Simulation summary

Q: What does DFT-r2SCAN give for WTiO₄ (P2/c, no. 13)?
A: The net magnetic moment is 0.0 μB per atom.

Task: estimate the DFT-PBEsol result for VMg₂O₄ (Cm, no. 8) (compare: mixture).
Answer: band gap in PBEsol 0.00 eV

Q: What does r2SCAN+U give for IrFe₂O₆ (P3̄1m, no. 162)?
A: The bulk modulus is 225 GPa.

Q: What does DFT-r2SCAN give for PdTi₂BaAs₄ (P1̄, no. 2)?
A: The net magnetic moment is 0.0 μB per atom.

Task: estimate the DFT-r2SCAN result for the NaLiLu₂N₈O₂₄(110) surface (P1, no. 1).
Answer: surface energy 0.1 J/m²

Task: estimate the DFT-r2SCAN result for BeWB (P6₃/mmc, no. 194) (elements: B and Be).
Answer: energy of the cheapest swap of B and Be 0.49 eV

Q: What does DFT-r2SCAN give for the Au₃Os₅Ta₂₄(001) surface (C222, no. 21)?
A: The surface energy is 2.9 J/m².

Q: What does DFT-r2SCAN give for Mn₇C (R3̄, no. 148)?
A: The net magnetic moment is 0.0 μB per atom.

Task: estimate the DFT-r2SCAN result for VTiMg₂N₄ (R3̄m, no. 166).
Answer: bulk modulus 223 GPa

Task: estimate the DFT-r2SCAN result for NiMoP (P6̄2m, no. 189).
Answer: formation energy -0.6 eV per atom

Q: What does DFT-r2SCAN give for TiCa₃OS₄ (Cm, no. 8)?
A: The formation energy is -2.4 eV per atom.

Task: estimate the DFT-r2SCAN result for RuScN (P3, no. 143).
Answer: energy above competing phases 143 meV/atom, cohesive energy 6.35 eV/atom and states at Fermi level 0.37 per eV per atom

Task: estimate the r2SCAN+rVV10 result for the BiK₃Te₃(100) surface (P2₁3, no. 198).
Answer: surface energy 0.3 J/m²

Q: What does DFT-r2SCAN give for the Nb₂MnNiCa₂Sr₂O₁₂(111) surface (Cc, no. 9) (remark: may be polar)?
A: The surface energy is 1.3 J/m².

Q: What does r2SCAN+U+rVV10 give for RuCrSbO₇ (Cc, no. 9)?
A: The volume is 10 Å³ per atom.

Task: estimate the r2SCAN+rVV10 result for Ta₂S₅ (P2₁/m, no. 11).
Answer: density 6.42 g/cm³, energy above competing phases 37 meV/atom, cohesive energy 5.61 eV/atom and states at Fermi level 0.30 per eV per atom

Q: What does r2SCAN+U give for Al2VO4 (P21/m)?
A: The twist of the spin spiral is 175 ° per nm, the period of the spin spiral is 21 Å and the angle from collinear of the spiral's nearest spins that turn is 25 °.

Q: What does DFT-r2SCAN give for Mn₂₀V₃C₆ (I4/mmm, no. 139)?
A: The shear modulus is 103 GPa and the Young's modulus is 245 GPa.

Task: estimate the DFT-HSE06 result for alpha-V₂Zn₂O₇ (C2/c, no. 15).
Answer: computed band gap 4.0 eV

Q: What does G0W0@HSE06 with spin-orbit coupling give for BiCdNa₂KO (Cmcm, no. 63) (start: HSE06)?
A: The margin of the class by G0W0 is 0.40 eV, the inversion energy by G0W0 (negative if inverted) is -0.85 eV and the lasting inversion energy by G0W0 is -0.40 eV.

Q: What does DFT-r2SCAN give for OsAlPb₂O₆ (Fm3̄m, no. 225)?
A: The formation energy is -1.7 eV per atom.

Task: estimate the r2SCAN+rVV10 result for SbNS₂F₆ (C2/m, no. 12).
Answer: density 3.26 g/cm³, energy above competing phases 73 meV/atom and cohesive energy 3.53 eV/atom

Task: estimate the r2SCAN+rVV10 result for Sc₂Mg₂Te₅ (P3̄m1, no. 164).
Answer: formation energy -1.1 eV per atom

In the lab, FeCo2Si (Fm-3m) shows a saturation moment per atom of 1.5 μB (L2_1 Heusler).
Q: What does DFT-r2SCAN give for full-Heusler FeCo₂Si?
A: The net magnetic moment is 1.5 μB per atom.

Task: estimate the DFT-r2SCAN result for Ga₃In₂N₅ (P4₂/mmc, no. 131).
Answer: net magnetic moment 0.0 μB per atom

Q: What does the RPA on formation and cohesion (on r2SCAN's orbitals) give for Cs2MgTe2 (Ibam)?
A: The formation energy by the RPA is -1.32 eV per atom.

Q: What does DFT-r2SCAN give for GdZrO4 (P-1) (remark: the magnetic order is undecided)?
A: The largest atomic moment is 6.84 μB, the magnetisation is 0.31 T and the lead of parallel spins over the best other order is -1 meV per magnetic atom.

Q: What does DFT-r2SCAN give for Mn₃Nb₅ (Im3̄m, no. 229)?
A: The shear modulus is 83 GPa and the Young's modulus is 218 GPa.

Task: estimate the DFT-r2SCAN result for Nb₃N₄ (C2/m, no. 12).
Answer: formation energy -1.2 eV per atom

Q: What does r2SCAN+rVV10 give for Au₂CoTe₅ (P2₁/m, no. 11)?
A: The computed band gap is 0.0 eV.

Task: estimate the DFT-r2SCAN result for Pd₁₃As₂ (P1̄, no. 2).
Answer: shear modulus 31 GPa and Young's modulus 87 GPa

Task: estimate the DFT-r2SCAN result for TaV2In (P4/mmm).
Answer: density 9.57 g/cm³, energy above competing phases 82 meV/atom, cohesive energy 4.96 eV/atom and states at Fermi level 0.72 per eV per atom